We ran hybrid DFT (HSE06) on a neutral vacancy on the Ti sublattice (VTi) in Al2BaO8Ti2 (P-3) (supercell size: 26 atoms) (remark: doubtful) and found that its calculated widest DOS gap near the Fermi level EF is 2.435 eV. We ran HISS on brownmillerite-type In2O5Sr2 and found that its calculated widest DOS gap near the Fermi level EF is 3.022 eV and its calculated gap between the highest occupied and lowest unoccupied levels is 3.022 eV. We ran MS0 on an I-for-Po substitution (IPo) in FrPo2Y (P63/mmc) (doped with 25% iodine) (remark: doubtful: the moment doesn't fit the electron count, so bands are partly filled on this k-mesh) and found that its calculated widest DOS gap near the Fermi level EF is 0.858 eV and its calculated gap between the highest occupied and lowest unoccupied levels is 0.000 eV. We ran hybrid DFT (HSE06) on a Cl-for-O substitution (ClO) in F3K3MoO3 (R3) (1 out of 12) and found that its calculated widest DOS gap near the Fermi level EF is 2.884 eV, its calculated gap between the highest occupied and lowest unoccupied levels is 2.690 eV and its net spin magnetization integrated over the cell is 1 μ_B.